Calculated properties

## orthorhombic SrGa2O4 in Ama2, (100) surface plane
r²SCAN results
surface energy: 1.03 J m⁻²

## ZnSnBiAs in R3m, (10-14) surface
RPBE results
surface energy: 0.20 J m⁻²

## triclinic Cu2ZnSnTeSe3 in P1, (011) surface plane
r²SCAN+rVV10 results
surface energy: 0.53 J m⁻²

## SmBi3O4Cl4 in P4mm, (110) surface
r²SCAN results
surface energy: 0.65 J m⁻²